DFT results

AgH2OCl (Pmma) | PBEsol | crystal density: 4.047 g cm⁻³ | mean nearest-neighbour distance: 1.517 Å | lattice parameter a: 6.103 Å | b-axis lattice constant: 4.041 Å | unit-cell parameter c: 5.368 Å | ⟨d⟩ from the Ag site to its 2 NNs: 2.449 Å
MnCo₇ (P-6m2) | LDA (remark: doubtful; without LO-TO splitting) | highest Γ-point phonon frequency: 330 cm^-1
Be2F3I (Cm) | HSE06+D3 | calculated VBM–CBM gap: 6.1 eV
SrPd₃B (Imma) | MACE-MPA-0 (machine-learned potential) | Hill-averaged shear modulus G_H: 28.29 GPa | VRH Young's modulus: 74.66 GPa | Poisson's ratio (Voigt–Reuss–Hill average): 0.320 | longitudinal sound velocity v_l (polycrystalline): 3.810 km/s | S-wave velocity of the polycrystalline material: 1.962 km/s | Debye temperature Θ_D from the average sound velocity: 245.7 K
Li₂MnSiSe₄ (I-42m) | PBEsol+SOC | net spin moment: 0.6 μB per atom
Sn3SSe2Te3 (P3m1), on the lattice of Pt3SSe2Te3 | r2SCAN+rVV10 (remark: doubtful) | density of states N(E) averaged over approximately E_F ± 0.2 eV: 0.313 states/eV per atom
copper molybdate (Cmcm), uniaxial [100] strain of +2.4% | HSE06 | largest single-site spin moment (m_max): 0.771 μB | strain-induced change in total energy: 4.098 meV atom⁻¹ | uniaxial stress (+ tensile, − compressive): 4.362 GPa
KTlGe₂H₆ (Pm) | r2SCAN | mean atomic volume: 17 A^3/atom